Calculated properties

Calculations on an unsupported 8-cation-layer (101) slab cleaved from ferroelectric o-HfO2 (Pca21) (polar axis c, with 3 NH3 taken up on each face per 36 Å² cell) with one-shot HSE06 on r²SCAN+rVV10 orbitals and geometries (remark: not checked against measurements) yield an energy of the crystal that it was cut from relative to the bulk monoclinic (P21/c) phase of 71.9 meV per cation. With r²SCAN on r²SCAN+rVV10 geometries, we obtain for a free-standing (101) film of 5 cation layers cut from non-polar orthorhombic (Pbcn) ZrO2 (indexed on a 5.0 × 5.6 × 5.2 Å cell, bare) (remark: not checked against measurements) an energy of the crystal that it was cut from relative to the bulk monoclinic (P21/c) phase of 125.9 meV per cation. Calculations on an unsupported 2-cation-layer (111) slab cleaved from ferroelectric o-Hf0.5Zr0.5O2 (Pca21) (polar axis c, Hf and Zr in alternate planes, in-plane lattice relaxed, with areas as cut, bare, faces named by its polarization as cut) with PBEsol on r²SCAN+rVV10 geometries (remark: not checked against measurements) yield an energy of the crystal that it was cut from relative to the bulk monoclinic (P21/c) phase of 55.2 meV per cation.